Calculations on Sc on Hf's site next to interstitial H in HfZrO4 [Pc] (polar orthorhombic phase, Hf and Zr in alternate (001) planes, charge -1, spin 1/2, about C1 symmetry, nucleus: Sc with 7 O at 2.10 to 2.32 Å and 1 H at 2.36 Å, part of the defect, 3.77 Å from the atom with the most spin) with r2SCAN on HSE06 geometries (remark: not checked against measurements; this charge is never the stable one) yield a C_Q(⁴⁵Sc) of -8.42 MHz.
With HSE06, we obtain for the (Sc_Hf + Nb_Hf) complex in monoclinic hafnium oxide [P21/c, monoclinic] (charge +1, spin 1/2, about C1 symmetry, nucleus: Sc with 7 O at 2.12 to 2.28 Å, part of the defect, 2.19 Å from the atom with the most spin) (remark: not checked against measurements) a C_Q(⁴⁵Sc) of 13.9 MHz and a η of 0.19.
Calculations on Li on Al's site next to Sc on Al's site in wurtzite AlN [P63mc] (charge 0, spin 1, about Cs symmetry, nucleus: Sc with 5 N at 2.02 to 2.88 Å, part of the defect, 4.42 Å from the atom with the most spin) with HSE06 (remark: not checked against measurements) yield a C_Q(⁴⁵Sc) of -16.6 MHz and a η of 0.48.